When NiCuZnAl [No. 216] is calculated with r2SCAN, the magnetic moment is 0.00 μ_B/atom.
We ran r2SCAN on PtGe₂O₆ [No. 14] and found that its magnetic moment is 0.00 μ_B/atom.
When Gd₈O₁₁(O₂) [No. 10] is calculated with r²SCAN+rVV10 (remark: the magnetic order is undecided), the magnetic moment is 0.00 μ_B/atom.
When ilmenite MgSnO₃ is calculated with r²SCAN+rVV10, the magnetic moment is 0.00 μ_B/atom.
We ran r2SCAN on BAs₃N [No. 149] and found that its magnetic moment is 0.00 μ_B/atom.
When HfNb₃₁Ge₁₅B [No. 8] is calculated with r2SCAN, the magnetic moment is 0.00 μ_B/atom.
We ran r²SCANh on K8PdTa7O23F [P4mm] and found that its magnetic moment is 0.00 μ_B/atom.
When BiGaTeO6 [P-31c] is calculated with HSE06, the magnetic moment is 0.00 μ_B/atom.
We ran HSE06 on Bi8In3IrTa4O28 [P1] and found that its magnetic moment is 0.00 μ_B/atom.
We ran r²SCAN+rVV10 on Ag4AlTe2I3 [I-4m2] and found that its magnetic moment is 0.00 μ_B/atom.
When MgPt3 [Pm-3m] is calculated with revTPSS, the magnetic moment is 0.00 μ_B/atom.
We ran r2SCAN on Hf₁₂Ti₃₅P [No. 38] and found that its magnetic moment is 0.00 μ_B/atom.
When BaSn(BO3)2 [R-3] is calculated with HSE06, the magnetic moment is 0.00 μ_B/atom.
When B₂AsP [No. 122] is calculated with HSE06+D3, the magnetic moment is 0.00 μ_B/atom.
When Mg13BeSn13SiP28 [P1] is calculated with r²SCANh, the magnetic moment is 0.00 μ_B/atom.
We ran r2SCAN on EuCo₂P₂ [No. 139] (remark: the magnetic order is undecided) and found that its magnetic moment is 1.63 μ_B/atom.